First-principles data

LiSr2Ge3 (P6/mmm) / r2SCAN / calculated VBM–CBM gap: 0.00 eV
Tb6MgO6Cl8 (P-3m1) / HSE06 (remark: 4f levels left out) / calculated VBM–CBM gap: 5.70 eV